When SnReS4 [C2/m] (at 6 GPa) is calculated with HISS, the largest spin moment on one atom is 1.069 μB.

We ran r2SCAN meta-GGA on CuInPdZr [F4̄3m] and found that its volume is 17 Å³/atom.